Task: estimate the DFT-LDA result for a sheet of SnCuO2 (P4mm) (2 layers).
Answer: cleaving energy 0.48 J m-2

Q: What does DFT (PBEsol) give for a Ni2GeSi(001) slab (P21/m) (5.7 Å thick film)?
A: The workfunction is 4.38 eV.

Q: What does PBE0@PBE give for a sheet of BiSbTe3 (R3m) (1 layer) (remark: doubtful)?
A: The electron affinity is 3.77 eV.

Task: estimate the DFT-LDA result for NbMoSe3Te (P3m1).
Answer: calculated energy band gap 0.00 eV

Q: What does r2SCAN meta-GGA give for P on the B site (site 3 of 3) in hP12-WB2 (P63/mmc) (1-in-32 replacement)?
A: The density of states within about 0.4 eV of the Fermi energy is 0.278 states/eV per atom.

Q: What does DFT-LDA give for a neutral Ga vacancy in GaAlN2 (P4/mmm) (under +0.8% of biaxial strain in the (001) plane, 32-atom cell, from the pure elements) (remark: doubtful: it includes the strain energy of another functional's geometry)?
A: The formation enthalpy is 4.58 eV.

Q: What does r2SCAN meta-GGA give for In6Te3Se2S (Cm)?
A: The mh* (harmonic average over directions) is 0.129 m₀.

Task: estimate the r2SCAN meta-GGA result for a sheet of Ga2SeS (remark: doubtful).
Answer: electron affinity 3.52 eV

Task: estimate the DFT (PBE) result for a freestanding sheet of 1T-CrTe2 (P-3m1) (1-layer-thick film).
Answer: magnetic moment 0.82 Bohr magnetons per atom

Task: estimate the DFT (PBEsol) result for a Zn2SiO4(010) slab (Pbam) (14.1 Å thick film).
Answer: mean nearest-neighbour distance 1.840 angstrom, film thickness (nucleus to nucleus) 12.48 angstrom and shortest interatomic distance d_min 1.753 angstrom

Task: estimate the r2SCAN meta-GGA result for GaAl3Sb2As2 (Pm).
Answer: electron effective mass m* 0.12 m₀

Task: estimate the DFT (PBEsol) result for a Hg5SSe4(11-20) slab (R3m) (8.6 Å thick film).
Answer: E_vac − E_VBM 5.33 eV

Task: estimate the DFT (PBE) result for vanadium tungsten silicide (VW3Si8) (Immm).
Answer: density of states within about 0.4 eV of the Fermi energy 0.250 states/eV per atom

Task: estimate the PBE+D3(BJ) result for a freestanding sheet of VOClBr (Imm2) (3-layer slab).
Answer: calculated energy band gap 0.00 eV

Q: What does DFT (PBEsol) give for Fe on the Mo site in titanium molybdenum silicide (Ti3MoSi4) (Pmmm) (at a (010) biaxial strain of -1.5% (ordered structure's axes), site fraction 1/4)?
A: The substitutional energy is 0.30 eV.

Q: What does DFT (PBEsol) give for a (100) slab of nickel palladium silicide (NiPdSi2) (Pmn21) (5.1 Å thick film)?
A: The density of states within about 0.2 eV of the Fermi energy is 0.387 states/eV per atom.

Task: estimate the r²SCAN+rVV10 result for a sheet of Sn2Ge2H (with Cl for the outermost H).
Answer: E_vac − E_VBM 6.30 eV

Task: estimate the MACE-MPA-0 (machine-learned potential) result for Pd4Ni2Si3 (Amm2).
Answer: min. optical phonon freq. at Γ (imag. as negative) 75.80 cm^-1

Task: estimate the r2SCAN meta-GGA result for Si4Ge2CSn (Pm).
Answer: density of states within about 0.4 eV of the Fermi energy 0.125 states/eV per atom

Q: What does DFT (PBE) give for a SiO2(010) slab (Pna21) (7.1 Å thick film)?
A: The electron affinity is 4.52 eV.
Experimentally, SiO2 (amorphous) has an electron affinity of 0.9 eV (298 K).

Task: estimate the HSE06 hybrid DFT result for S on the Br site (1-fold site) in titanium bromide (TiBr4) (C2/c) (12.5% S substitution).
Answer: calculated gap between the highest occupied and lowest unoccupied levels 1.072 eV, net magnetic moment of the simulation cell (spin only) 1 μ_B and maximum atom-resolved spin moment 0.317 μ_B

Task: estimate the PBE+D3(BJ) result for tin sulfide (SnS2) (Fd-3m).
Answer: average volume per atom 23.5 Å³/atom

Task: estimate the PBE+D3(BJ) result for a neutral Se vacancy defect (site 4 of 4) in indium gallium selenide (InGa3Se4) (P3m1) (calculated in a cell of 32 atoms).
Answer: mean outward displacement of first-shell atoms from the defect site -0.266 angstrom and greatest distance moved by any host atom 0.276 angstrom

Q: What does DFT (PBE) give for a (10-10) slab of Ti (thickness ~13 Å, Co replacing the outermost Ti atoms)?
A: The mean nearest-neighbour distance is 2.596 angstrom, the thickness t measured between outermost atomic centres is 9.357 angstrom and the distance from a substituent to the closest unsubstituted atom of the slab is 2.305 angstrom.